Calculated properties

Ru(cyclo[C(CHCH3)CHCHCHCH])(dmpd) adsorbed on Ru(10-11), dmpd: 2,4-dimethylpentadienyl; rev-vdW-DF2 (remark: close to its periodic image, so may depend on the cell's size; some starts fell apart, so it may be short-lived); net Bader charge on the adsorbate: -1.00 e; work function change on adsorption (one adsorbate per 1.59 nm²): -1.20 eV; highest harmonic wavenumber of the adsorbate: 3095 cm-1
adsorbed RuO on Al-terminated RuAl(100) carrying 20.5 pre-adsorbed O per nm², periodic surface cell of 1.07 square nanometres; rev-vdW-DF2 (remark: the surface itself rearranges; the layer rearranges into a higher form than its reference, and a lower one may exist; the layer has a lower arrangement that the search missed; may include a further rebuilding of the surface); net Bader charge on the adsorbate: -1.93 e; work function change on adsorption: -0.41 eV; highest harmonic wavenumber of the adsorbate: 686 cm-1
InEt3 adsorbed on hydroxylated wurtzite ZnO(10-10), with 3.0 terminal OH, 3.0 bridging OH and 3.0 H2O per nm², coverage 0.75 per nm², intact; r2SCAN+rVV10; net Bader charge on the adsorbate: -0.06 e; vacuum level shift on adsorption: 0.35 eV
NbCl5 on a free-standing MoS2 monolayer, adsorbed as the whole molecule, 0.72 per square nanometre; r2SCAN+rVV10; net Bader charge on the adsorbate: -0.02 e; vacuum level shift on adsorption: -0.18 eV
HfF4 adsorption complex on clean Mo(110), adsorbed as the whole molecule, 0.89 per square nanometre; r2SCAN+rVV10; net Bader charge on the adsorbate: -0.66 e; work function change on adsorption: 0.24 eV
SiF4 adsorbed on OH-terminated amorphous SiO2 (4.1 OH nm⁻²), adsorbed as the whole molecule, 0.69 per square nanometre; r2SCAN+rVV10 (remark: one small patch, and a learned potential made the glass; the surface is metastable, as it has a lower form); net Bader charge on the adsorbate: -0.03 e; vacuum level shift on adsorption: -0.02 eV
ring fragment cyclo[C(CH2CH3)(SiH2)CHCHCHCH] adsorbed on the Si-terminated CoSi2(111) facet; rev-vdW-DF2; net Bader charge on the adsorbate: -0.39 e; work function change on adsorption (one adsorbate per 1.12 nm²): -0.84 eV; highest harmonic wavenumber of the adsorbate: 3104 cm-1
SiF3 adsorbed on CoSi(100) exposing both Co and Si atoms; rev-vdW-DF2; net Bader charge on the adsorbate: -0.12 e; work function change on adsorption (one adsorbate per 1.17 nm²): 0.89 eV; highest harmonic wavenumber of the adsorbate: 850 cm-1
TiCl4 adsorbed on the clean NiAl(110) surface, adsorbed as the whole molecule, 1.08 per square nanometre; r2SCAN+rVV10; net Bader charge on the adsorbate: -1.20 e; work function change on adsorption: 0.04 eV
CH3N(C)CHCH2 adsorbed on CoAl(110) exposing both Al and Co atoms; rev-vdW-DF2; net Bader charge on the adsorbate: -0.59 e; work function change on adsorption (one adsorbate per 0.91 nm²): -0.79 eV; highest harmonic wavenumber of the adsorbate: 3167 cm-1
atomic Rh adsorbed on Rh(111) precovered with 9.9 AlF per nm², periodic surface cell of 1.01 square nanometres; rev-vdW-DF2; net Bader charge on the adsorbate: -1.60 e; work function change on adsorption: 0.19 eV; highest harmonic wavenumber of the adsorbate: 172 cm-1
distorted cubic TaN(100), bare, with adsorbed CF3COOH, adsorbed as the whole molecule, 0.65 per square nanometre; r2SCAN+rVV10 (remark: the thin slab distorts; the surface is metastable, as it has a lower form); net Bader charge on the adsorbate: -1.25 e; work function change on adsorption: 0.51 eV
InMe3 adsorbed on bare Ta(110), coverage 0.81 per nm², intact; r2SCAN+rVV10 (remark: at best metastable, as a reacted form is lower in r2SCAN+rVV10); net Bader charge on the adsorbate: -0.84 e; work function change on adsorption: -0.68 eV
AlCl3 adsorption on AlN(0001) covered by OH on 0.75 and H2O on 0.25 of the top Al atoms, adsorbed as the whole molecule, 1.00 per square nanometre; r2SCAN+rVV10 (remark: the slab has an unscreened polarization field; the surface is metastable, as it has a lower form; a bond of the surface opens); net Bader charge on the adsorbate: 0.17 e; vacuum level shift on adsorption: 1.86 eV
HexSH adsorbed on hydroxylated anatase TiO2(001), with 4.7 terminal OH per nm², adsorbed as the whole molecule, 0.78 per square nanometre; r2SCAN+rVV10 (remark: the real surface's reconstruction is left out); net Bader charge on the adsorbate: 0.13 e; vacuum level shift on adsorption: -0.57 eV
Ta(NMe2)5 adsorbed on amorphous Si3N4 with 4.3 NH2 and 4.3 NH per nm², adsorbed as the whole molecule, 0.86 per square nanometre; r2SCAN+rVV10 (remark: one small patch, and a learned potential made the glass; the surface is metastable, as it has a lower form); net Bader charge on the adsorbate: -0.01 e; vacuum level shift on adsorption: -0.04 eV